DFT results

At the MS2 level, Pt (space group R-3m, No. 166) (-2% (0001) biaxial strain) shows a density of states within about 0.2 eV of the Fermi level of 1.484 states/eV per atom and a mean Fermi velocity of 4.417 10⁵ m/s.
At the DFT (r2SCAN) level, rock-salt InP shows a density of states within about 0.2 eV of the Fermi level of 0.506 states/eV per atom and a mean Fermi velocity of 7.008 10⁵ m/s.
At the DFT (PBEsol) level, Pt8Al (space group I4/mmm, No. 139) (under uniaxial strain of -3% in the [001] direction, other dimensions fixed) shows a density of states within about 0.2 eV of the Fermi level of 0.877 states/eV per atom, an energy relative to the unstrained cell of 15.09 meV/atom and a uniaxial stress, positive in tension of -11.29 GPa.
According to DFT (LDA), Cu2Ga2Sn (space group P-3m1, No. 164) has a density of states within about 0.2 eV of the Fermi level of 0.332 states/eV per atom.